1. Co2Ru4NbTa [P4/mmm], V_Ta^0 center, 32-atom cell, from the pure elements: r²SCAN (remark: doubtful) energy of formation 4.71 eV
2. PdPt2V [P4/mmm], v_Pd^0 center, 32-atom cell, from the pure elements: vdW-DF2 (remark: doubtful: it includes the strain energy of another functional's geometry) energy of formation -0.09 eV